Simulation summary

According to PET-OMAD-S (machine-learned potential), epsilon-Ag3Sn in Pmmn (-0.8% biaxial strain in the (001) plane) has an E_strained − E_unstrained of 0.818 meV per atom and an average of the two in-plane principal stresses (tension taken as positive) of -0.905 GPa.
At the EAM (force field) level, TiAl in P-6m2 (-1% biaxial strain in the (0001) plane) shows an E_strained − E_unstrained of 1.727 meV per atom and an average of the two in-plane principal stresses (tension taken as positive) of -1.641 GPa.
According to PBE+U, 2H-AgCoO2 in P63/mmc (+2.25% biaxial strain in the (0001) plane, other dimensions held) has an E_strained − E_unstrained of 10.93 meV per atom and an average of the two in-plane principal stresses (tension taken as positive) of 7.253 GPa.
At the PET-OMAD-S (machine-learned potential) level, Cu3Ag3Sn2 in No. 25 ((001) plane strained biaxially by +1%) shows an E_strained − E_unstrained of 0.636 meV per atom and an average of the two in-plane principal stresses (tension taken as positive) of 0.798 GPa.
According to PET-MAD-S 1.6 (machine-learned potential), Cs2LiScCl6 in No. 166 ((10-10) plane strained biaxially by +2.4%) has an E_strained − E_unstrained of 3.906 meV per atom and an average of the two in-plane principal stresses (tension taken as positive) of 0.892 GPa.
At the MACE-MPA-0 (machine-learned potential) level, ZnAl2O4 spinel in Fd-3m (-3% biaxial strain in the (001) plane) shows an E_strained − E_unstrained of 15.64 meV per atom and an average of the two in-plane principal stresses (tension taken as positive) of -8.777 GPa.
At the PBEsol level, TiSiO4 in No. 5 ((001) plane strained biaxially by +2%) shows an E_strained − E_unstrained of 8.178 meV per atom and an average of the two in-plane principal stresses (tension taken as positive) of 3.248 GPa.
According to PBE, AuCuSn2 in P-3m1 (+1.5% uniaxial strain along [1-100], other dimensions held) has an E_strained − E_unstrained of 1.115 meV per atom and a uniaxial stress σ (positive in tension) of 1.369 GPa.